Simulation summary

We ran r2SCAN meta-GGA on Zr2NiPb [No. 11] (remark: without LO-TO splitting) and found that its top zone-centre optical mode is 198 cm-1.

Experiment gives GaAsO4 (P3121) a formation enthalpy of -240.6 kcal/mol (298 K). We ran HSE06 hybrid DFT on GaAsO4 [No. 141] (remark: doubtful: it includes the strain energy of another functional's geometry) and found that its formation enthalpy is -1.34 eV atom⁻¹.

When K2Li2SeS [No. 74] is calculated with DFT (PBEsol), the calculated energy gap is 2.82 eV.

We ran DFT-LDA on MgZn4S4Se [No. 160] and found that its atomic volume is 19.9 Å³ per atom.

We ran HSE06 hybrid DFT on InAl4PSb4 [No. 82] and found that its calculated energy gap is 1.78 eV.

We ran r2SCAN+D4 on BaLuO6I [No. 149] and found that its lowest zone-center optical phonon frequency (negative if imaginary) is 64.64 cm-1, its orientationally averaged electronic relative permittivity εr,∞ is 3.196, its polarization-averaged long-wavelength refractive index is 1.788 and its linear birefringence (e-ray index minus o-ray index) is -0.129.

When Rb2KTcO4 [I-4] is calculated with DFT (PBEsol), the formation enthalpy is -1.57 eV atom⁻¹.

When h-BN [P63/mmc] (+1.5% uniaxial strain along [1-100], other dimensions held) is calculated with rVV10, the E_strained − E_unstrained is 5.390 meV per atom and the tension-positive uniaxial stress is 12.49 GPa.

We ran r2SCAN meta-GGA on In3AlAs2P2 [No. 42] and found that its aggregate shear-wave velocity VS is 2.730 km s⁻¹ and its θD^el is 307.5 K.

When MgSnGe2O6 [No. 146] is calculated with vdW-DF3-opt2, the harmonic mean of the directional hole effective masses is 0.675 m₀.

When K5H4Cl [Immm] is calculated with r2SCAN+D4 (remark: doubtful), the harmonic mean of the directional hole effective masses is 2.514 m₀.

When SrBiS2Cl [C2/m] is calculated with HSE06 hybrid DFT, the formation enthalpy is -1.42 eV atom⁻¹.